Q: What does DFT-PBEsol give for SnZrScC in P-3m1, #164 (remark: doubtful)?
A: The resistivity from phonons at 300 K (in the basal plane) is 20.12 μΩ cm, the electron-phonon coupling constant λ is 0.305 and the electrons' mean free path at 300 K is 6.928 nm.

Q: What does DFT-r2SCAN give for PdPt in I41/amd, #141?
A: The resistivity from phonons at 300 K (in the basal plane) is 14.38 μΩ cm, the resistivity from phonons at 300 K (along c) is 21.29 μΩ cm, the electron-phonon coupling constant λ is 0.533 and the electrons' mean free path at 300 K is 4.721 nm.

Task: estimate the DFT-r2SCAN result for AlZn3 in Pm-3m, #221.
Answer: resistivity from phonons at 300 K (in the basal plane) 4.409 μΩ cm, resistivity from phonons at 300 K (along c) 4.461 μΩ cm, electron-phonon coupling constant λ 0.505 and electrons' mean free path at 300 K 14.06 nm

Q: What does DFT-PBEsol give for La2SbSe in R-3m (on the lattice of La2AsSe)?
A: The resistivity from phonons at 300 K (in the basal plane) is 24.42 μΩ cm, the resistivity from phonons at 300 K (along c) is 21.68 μΩ cm, the electron-phonon coupling constant λ is 0.267 and the electrons' mean free path at 300 K is 9.024 nm.

Q: What does DFT-r2SCAN give for GaYMgGe2 in P3m1, #156 (remark: doubtful)?
A: The resistivity from phonons at 300 K (in the basal plane) is 61.49 μΩ cm, the resistivity from phonons at 300 K (along c) is 70.60 μΩ cm, the electron-phonon coupling constant λ is 0.173 and the electrons' mean free path at 300 K is 17.51 nm.

Q: What does DFT-r2SCAN give for YScIn in P4/nmm?
A: The resistivity from phonons at 300 K (in the basal plane) is 112.9 μΩ cm, the resistivity from phonons at 300 K (along c) is 226.6 μΩ cm, the electron-phonon coupling constant λ is 0.684 and the electrons' mean free path at 300 K is 2.151 nm.

Q: What does DFT-r2SCAN give for VTa2N3 in P63/mmc, #194?
A: The resistivity from phonons at 300 K (in the basal plane) is 62.12 μΩ cm, the resistivity from phonons at 300 K (along c) is 65.80 μΩ cm, the electron-phonon coupling constant λ is 0.589 and the electrons' mean free path at 300 K is 3.384 nm.

Q: What does DFT-r2SCAN give for Cu2Mg2Ba in I4/mmm, #139?
A: The resistivity from phonons at 300 K (in the basal plane) is 16.75 μΩ cm, the resistivity from phonons at 300 K (along c) is 17.73 μΩ cm, the electron-phonon coupling constant λ is 0.365 and the electrons' mean free path at 300 K is 9.010 nm.

Q: What does DFT-PBEsol give for aluminum (Al) (-2.4% [111] uniaxial strain) (remark: doubtful: the cell may not be fully relaxed)?
A: The resistivity from phonons at 300 K (in the basal plane) is 2.208 μΩ cm, the resistivity from phonons at 300 K (along c) is 2.366 μΩ cm, the electron-phonon coupling constant λ is 0.394 and the electrons' mean free path at 300 K is 23.92 nm.
In experiments on unstrained Al (Fm-3m), the resistivity is 2.82 μΩ cm (bulk), the resistivity is 2.65 μΩ cm (293 K) and the electron–phonon coupling constant is 0.4.

Q: What does DFT-PBEsol give for RuTa2 in P4/mmm, #123?
A: The resistivity from phonons at 300 K (in the basal plane) is 45.39 μΩ cm, the resistivity from phonons at 300 K (along c) is 79.22 μΩ cm, the electron-phonon coupling constant λ is 0.782 and the electrons' mean free path at 300 K is 3.084 nm.

Task: estimate the DFT-PBEsol result for L11-ordered CuAu.
Answer: resistivity from phonons at 300 K (in the basal plane) 3.175 μΩ cm, resistivity from phonons at 300 K (along c) 3.292 μΩ cm, electron-phonon coupling constant λ 0.210 and electrons' mean free path at 300 K 25.37 nm
As measured, CuAu (Fm-3m) has a resistivity of 14 μΩ cm (atomically disordered).

Q: What does DFT-r2SCAN give for Ta5NbC6 in P-3m1, #164?
A: The resistivity from phonons at 300 K (in the basal plane) is 22.67 μΩ cm, the resistivity from phonons at 300 K (along c) is 24.04 μΩ cm, the electron-phonon coupling constant λ is 0.983 and the electrons' mean free path at 300 K is 3.414 nm.